DFT results

According to DD-PBE0 on HSE06 geometries, a Ti-for-Hf substitution neighboring a P-for-Si substitution in zircon-type HfSiO₄ (charge -2, spin 1/2, about C1 symmetry, nucleus: Ti with 7 O at 2.05 to 2.55 Å, part of the defect and with the most spin) (remark: transition-metal guests' couplings missed their lab check; the orbital term is left out, and may be large) has a dipolar hyperfine constant T for ⁴⁷Ti (A∥ = a_iso + 2T) of 18.5 MHz.

At the r2SCAN on HSE06 geometries level, a Re-for-Ti substitution in rutile TiO₂ (charge 0, spin 3/2, about D2h symmetry, nucleus: Ti with 6 O at 1.92 to 2.00 Å, 2.99 Å from the atom with the most spin, mean of 2 alike) (remark: hardly checked against measurements for such a metal; the orbital term is left out, and may be large; in a test radical the isotropic part was over 25% off the all-electron value) shows a dipolar hyperfine constant T for ⁴⁷Ti (A∥ = a_iso + 2T) of 0.05 MHz.